Calculated properties

compound  symmetry  theory  result
Ac(HSO4)3  P63  DFT (r2SCAN)  electrons per atom (filled shells, S 3p) 1.3; band centre from the valence band top (filled shells, S 3p) -6.21 eV; electrons per atom (filled shells, O 2p) 4.8; band centre from the valence band top (filled shells, O 2p) -2.94 eV
Tl₃Pb₂SbS₆  C2/m  r²SCAN+rVV10  electrons per atom (filled shells, Tl 6s) 1.8; band centre from the valence band top (filled shells, Tl 6s) -4.43 eV; electrons per atom (filled shells, Tl 6p) 1.0; electrons per atom (filled shells, Pb 6s) 1.9; band centre from the valence band top (filled shells, Pb 6s) -6.83 eV; electrons per atom (filled shells, Pb 6p) 1.5
RbHoSiSe₄  P2₁/m  r²SCAN+rVV10  electrons per atom (filled shells, Rb 4p) 6.0; band centre from the valence band top (filled shells, Rb 4p) -10.68 eV; electrons per atom (filled shells, Ho 5d) 1.7; electrons per atom (filled shells, Si 3p) 2.3; electrons per atom (filled shells, Se 4p) 4.7; band centre from the valence band top (filled shells, Se 4p) -2.15 eV
VRhGa  P-62m  DFT (r2SCAN)  electrons per atom (filled shells, V 3d) 3.8; band centre from the Fermi level (filled shells, V 3d) -1.93 eV; electrons per atom (filled shells, Rh 4d) 8.3; band centre from the Fermi level (filled shells, Rh 4d) -3.27 eV; electrons per atom (filled shells, Ga 4s) 1.1; band centre from the Fermi level (filled shells, Ga 4s) -7.49 eV
SrCaRhZn  R3m  r²SCAN+rVV10  electrons per atom (filled shells, Rh 4d) 9.0; band centre from the Fermi level (filled shells, Rh 4d) -1.98 eV; electrons per atom (filled shells, Zn 3d) 10; band centre from the Fermi level (filled shells, Zn 3d) -7.23 eV
Cu₂Mn₃Sn(PO₄)₆  P1  r²SCAN+U  electrons per atom (filled shells, Sn 5p) 0.9; band centre from the valence band top (filled shells, Sn 5p) -6.92 eV; electrons per atom (filled shells, P 3p) 1.0; band centre from the valence band top (filled shells, P 3p) -6.20 eV; electrons per atom (filled shells, O 2p) 5.1; band centre from the valence band top (filled shells, O 2p) -4.01 eV
NbCuGa₂  P4/mmm  DFT (r2SCAN)  electrons per atom (filled shells, Ga 4p) 2.2; band centre from the Fermi level (filled shells, Ga 4p) -4.16 eV
Mn₂Pd₃Ga  Cmmm  DFT (r2SCAN)  electrons per atom (filled shells, Ga 4p) 2.4; band centre from the Fermi level (filled shells, Ga 4p) -3.98 eV
La4IrS3  Cmmm  r²SCAN+rVV10  electrons per atom (filled shells, La 5d) 2.0; band centre from the Fermi level (filled shells, La 5d) -3.04 eV; electrons per atom (filled shells, La 4f) 0.2; band centre from the Fermi level (filled shells, La 4f) -2.59 eV; electrons per atom (filled shells, Ir 5d) 8.0; band centre from the Fermi level (filled shells, Ir 5d) -2.57 eV
K₄Np₃MoO₁₂  C2/m  r²SCAN+U  electrons per atom (filled shells, K 3p) 6.0; band centre from the valence band top (filled shells, K 3p) -12.76 eV; electrons per atom (filled shells, Np 6d) 1.6; band centre from the valence band top (filled shells, Np 6d) -4.20 eV; electrons per atom (filled shells, Np 5f) 3.6; band centre from the valence band top (filled shells, Np 5f) -2.33 eV
C₆H₅IN₂O₂  P-1  r²SCAN+rVV10  electrons per atom (filled shells, N 2p) 3.0; band centre from the valence band top (filled shells, N 2p) -6.60 eV; electrons per atom (filled shells, I 5p) 4.9; band centre from the valence band top (filled shells, I 5p) -2.03 eV
Y4PtZn  F-43m  DFT (r2SCAN)  electrons per atom (filled shells, Y 4d) 2.1; band centre from the Fermi level (filled shells, Y 4d) -1.53 eV; electrons per atom (filled shells, Pt 5d) 8.9; band centre from the Fermi level (filled shells, Pt 5d) -3.84 eV; electrons per atom (filled shells, Zn 3d) 10; band centre from the Fermi level (filled shells, Zn 3d) -6.90 eV
NASICON-type LiZr₂(PO₄)₃  R-3c  DFT (r2SCAN)  electrons per atom (filled shells, Zr 4d) 1.7; band centre from the valence band top (filled shells, Zr 4d) -3.98 eV; electrons per atom (filled shells, P 3p) 1.0; band centre from the valence band top (filled shells, P 3p) -5.09 eV; electrons per atom (filled shells, O 2p) 5.0; band centre from the valence band top (filled shells, O 2p) -2.75 eV
ZrCuSiAs-type LaMnAsO  P4/nmm  DFT (r2SCAN)  electrons per atom (filled shells, As 4s) 1.7; band centre from the valence band top (filled shells, As 4s) -10.78 eV; electrons per atom (filled shells, As 4p) 4.2; band centre from the valence band top (filled shells, As 4p) -2.60 eV; electrons per atom (filled shells, O 2p) 4.7; band centre from the valence band top (filled shells, O 2p) -3.73 eV
Hg₃SiS₂F₆  P-3m1  r²SCAN+rVV10  electrons per atom (filled shells, Hg 5d) 9.9; band centre from the valence band top (filled shells, Hg 5d) -4.91 eV; electrons per atom (filled shells, Si 3p) 0.6; band centre from the valence band top (filled shells, Si 3p) -3.93 eV; electrons per atom (filled shells, S 3p) 4.6; band centre from the valence band top (filled shells, S 3p) -1.82 eV
C16H14N2O3S  P-1  r²SCAN+rVV10  electrons per atom (filled shells, C 2p) 2.8; band centre from the valence band top (filled shells, C 2p) -5.20 eV; electrons per atom (filled shells, H 1s) 0.7; band centre from the valence band top (filled shells, H 1s) -6.16 eV; electrons per atom (filled shells, O 2p) 4.5; band centre from the valence band top (filled shells, O 2p) -4.64 eV
Tl2CdU2Se6  C2/m  r²SCAN+rVV10  electrons per atom (filled shells, U 5f) 2.9; band centre from the Fermi level (filled shells, U 5f) -1.03 eV; electrons per atom (filled shells, Se 4p) 4.5; band centre from the Fermi level (filled shells, Se 4p) -2.82 eV
PbZn₂F₆  P-31m  DFT (r2SCAN)  electrons per atom (filled shells, Pb 6s) 1.9; band centre from the valence band top (filled shells, Pb 6s) -4.52 eV; electrons per atom (filled shells, Pb 6p) 0.6; band centre from the valence band top (filled shells, Pb 6p) -3.59 eV; electrons per atom (filled shells, Zn 3d) 10; band centre from the valence band top (filled shells, Zn 3d) -3.43 eV
LiCr2(PO4)3  Cc  r²SCAN+U  electrons per atom (filled shells, Cr 3d) 3.9; band centre from the valence band top (filled shells, Cr 3d) -3.46 eV; electrons per atom (filled shells, P 3p) 1.0; band centre from the valence band top (filled shells, P 3p) -5.69 eV; electrons per atom (filled shells, O 2p) 5.0; band centre from the valence band top (filled shells, O 2p) -3.48 eV
NaFe2Br6  C2  r²SCAN+U+rVV10  electrons per atom (filled shells, Fe 3d) 6.1; band centre from the valence band top (filled shells, Fe 3d) -4.76 eV; electrons per atom (filled shells, Br 4p) 5.5; band centre from the valence band top (filled shells, Br 4p) -2.02 eV
Mg₄Al₅  P6₃/mmc  DFT (r2SCAN)  electrons per atom (filled shells, Al 3p) 2.7; band centre from the Fermi level (filled shells, Al 3p) -3.49 eV
Nb₂FeRuSb₂  Pm  DFT (r2SCAN)  electrons per atom (filled shells, Sb 5s) 1.4; band centre from the valence band top (filled shells, Sb 5s) -10.26 eV; electrons per atom (filled shells, Sb 5p) 3.5; band centre from the valence band top (filled shells, Sb 5p) -3.78 eV
ScTa(PO₄)₂(SO₄)  Cc  DFT (r2SCAN)  electrons per atom (filled shells, Sc 3d) 1.1; band centre from the valence band top (filled shells, Sc 3d) -3.74 eV; electrons per atom (filled shells, Ta 5d) 2.4; band centre from the valence band top (filled shells, Ta 5d) -5.11 eV; electrons per atom (filled shells, P 3p) 1.0; band centre from the valence band top (filled shells, P 3p) -5.13 eV
CuInTeO₆  P4₂nm  DFT (r2SCAN)  electrons per atom (filled shells, Te 5s) 0.7; band centre from the valence band top (filled shells, Te 5s) -9.77 eV; electrons per atom (filled shells, Te 5p) 1.2; band centre from the valence band top (filled shells, Te 5p) -5.58 eV; electrons per atom (filled shells, O 2p) 5.0; band centre from the valence band top (filled shells, O 2p) -2.71 eV
C10H10Cl2N2  P-1  r²SCAN+rVV10  electrons per atom (filled shells, Cl 3p) 5.1; band centre from the valence band top (filled shells, Cl 3p) -3.26 eV
Th₈HfS₁₇  C2/m  DFT (r2SCAN)  electrons per atom (filled shells, Th 6d) 2.2; electrons per atom (filled shells, Th 5f) 0.6; band centre from the Fermi level (filled shells, Th 5f) -3.70 eV; electrons per atom (filled shells, Hf 5d) 2.8; electrons per atom (filled shells, S 3p) 4.5; band centre from the Fermi level (filled shells, S 3p) -4.47 eV
Li4Cu2GaGe  P-4m2  DFT (r2SCAN)  electrons per atom (filled shells, Ge 4s) 1.6; band centre from the Fermi level (filled shells, Ge 4s) -8.61 eV; electrons per atom (filled shells, Ge 4p) 3.8; band centre from the Fermi level (filled shells, Ge 4p) -2.59 eV
Y₂Pd₄CuGa₃  P-4m2  DFT (r2SCAN)  electrons per atom (filled shells, Y 4d) 1.9; band centre from the Fermi level (filled shells, Y 4d) -2.61 eV; electrons per atom (filled shells, Pd 4d) 9.3; band centre from the Fermi level (filled shells, Pd 4d) -3.65 eV; electrons per atom (filled shells, Cu 3d) 9.7; band centre from the Fermi level (filled shells, Cu 3d) -2.82 eV
AgGaGeO₄  I-4  DFT (r2SCAN)  electrons per atom (filled shells, Ag 4d) 9.9; band centre from the valence band top (filled shells, Ag 4d) -1.31 eV; electrons per atom (filled shells, Ga 4s) 0.5; band centre from the valence band top (filled shells, Ga 4s) -6.87 eV; electrons per atom (filled shells, Ga 4p) 0.8; band centre from the valence band top (filled shells, Ga 4p) -4.41 eV
Ba₂LaPtO₆  Fm-3m  DFT (r2SCAN)  electrons per atom (filled shells, Ba 5p) 5.9; band centre from the Fermi level (filled shells, Ba 5p) -11.77 eV; electrons per atom (filled shells, La 5d) 1.4; band centre from the Fermi level (filled shells, La 5d) -3.08 eV; electrons per atom (filled shells, La 4f) 0.3; band centre from the Fermi level (filled shells, La 4f) -2.05 eV
NbBeSi  Pnma  DFT (r2SCAN)  electrons per atom (filled shells, Nb 4d) 4.4; band centre from the Fermi level (filled shells, Nb 4d) -3.03 eV; electrons per atom (filled shells, Si 3p) 2.6; band centre from the Fermi level (filled shells, Si 3p) -4.69 eV
Pr₂W₂O₉  P2₁/c  DFT (r2SCAN)  electrons per atom (filled shells, Pr 5d) 1.1; band centre from the valence band top (filled shells, Pr 5d) -2.89 eV; electrons per atom (filled shells, W 5d) 3.0; band centre from the valence band top (filled shells, W 5d) -4.16 eV; electrons per atom (filled shells, O 2p) 4.8; band centre from the valence band top (filled shells, O 2p) -2.25 eV